At the SCAN level, MgLa2FeO6 (space group C2/m) (remark: doubtful: it includes the strain energy of another functional's geometry) shows an enthalpy of formation of -3.1 eV per atom.
At the r2SCAN+rVV10 level, niobium molybdenum rhenium sulfide (Nb2MoReS8) (space group P3m1) shows an enthalpy of formation of -1.0 eV per atom.
According to r²SCAN, neptunium telluride (Np2Te5) (space group P42/nmc) (remark: doubtful: it includes the strain energy of another functional's geometry) has an enthalpy of formation of -0.9 eV per atom.
At the OFR2 level, the Sc-Pt-Pd-Ga compound Sc2PtPdGa2 (space group P-6m2) shows an enthalpy of formation of -1.0 eV per atom.
In experiments on SiO2 (alpha quartz, P3121), the formation enthalpy is -910.94 kJ/mol. According to HSE, silica (space group I41/amd) has an enthalpy of formation of -2.7 eV per atom.
According to r²SCAN, Ba4Li8SnBiAs6 (space group I-42m) has an enthalpy of formation of -0.9 eV per atom.
According to RPA@r2SCAN, Ta3Cr2Rh (space group P4/mmm) has an enthalpy of formation of -0.2 eV per atom.
According to GGA-PBEsol, Cd2SnPbP3As (space group P1) has an enthalpy of formation of 0.0 eV per atom.
According to rVV10, 1T-Gd2CCl2 has an enthalpy of formation of -1.6 eV per atom.
At the MACE-MPA-0 (machine-learned potential) level, Ca2CdPBi (space group Cmc21) shows an enthalpy of formation of -0.8 eV per atom.
According to PET-OMat-S (machine-learned potential), Nb3BC3 (space group Imm2) has an enthalpy of formation of -0.1 eV per atom.
At the GGA-PBEsol level, Ba4N2S (space group Fd-3m) shows an enthalpy of formation of -0.9 eV per atom.
According to r²SCAN, Au2GaGe2 (space group Cmc21) has an enthalpy of formation of 0.0 eV per atom.
According to PET-MAD-S 1.6 (machine-learned potential), barium antimonide (BaSb) (space group P-6m2) has an enthalpy of formation of -1.2 eV per atom.
According to DFT-LDA, Zr2N2O (space group I4/mmm) (remark: doubtful: it includes the strain energy of another functional's geometry) has an enthalpy of formation of -2.4 eV per atom.
In the lab, LiCN (Pnma) shows a formation enthalpy of -121 kJ/mol, or -0.418 eV/atom. According to RPA@r2SCAN, lithium cyanide (space group Pmmn) (remark: doubtful: it includes the strain energy of another functional's geometry) has an enthalpy of formation of -0.3 eV per atom.
According to MS-B86bl, Mg2CdAs2O8 (space group P-1) (remark: doubtful: it includes the strain energy of another functional's geometry) has an enthalpy of formation of -1.7 eV per atom.
At the GGA-PBEsol level, iridium molybdenum oxide (IrMoO5) (space group Amm2) shows an enthalpy of formation of -1.4 eV per atom.
At the PBEsol+SOC level, Sn4C2TeSe (space group P-6m2) (remark: doubtful: it includes the strain energy of another functional's geometry) shows an enthalpy of formation of 0.6 eV per atom.
According to optPBE-vdW, Hf2CSb (space group P63/mmc) has an enthalpy of formation of -0.8 eV per atom.
At the r²SCAN level, FeTe (space group P63/mmc) shows an enthalpy of formation of 0.1 eV per atom.
At the DFT-LDA level, mercury zinc telluride (Hg2ZnTe3) (space group P-3m1) shows an enthalpy of formation of -0.1 eV per atom.
According to r²SCAN, the Mo-Co compound Mo2Co3 (space group R-3m) has an enthalpy of formation of 0.2 eV per atom.
According to GGA-PBEsol, the Pd-Cu-Al compound Pd6CuAl2 (space group Fmmm) has an enthalpy of formation of -0.6 eV per atom.